DFT results

crystal & space group & functional & magnetic moment [μB per atom] \\
\hline
monoclinic Cs1 Cu1 Te3 Zr1 & No. 10 & r²SCAN+rVV10 & 0.00 \\